Calculated properties

## the gas-phase dissociation Et2S → CH3CH2SCH2 + CH3, parent molecule: diethyl sulfide
B2GP-PLYP-D3(BJ)//ωB97X-D3(BJ) results
remark: not checked against measurements
BDE(0 K): 3.35 eV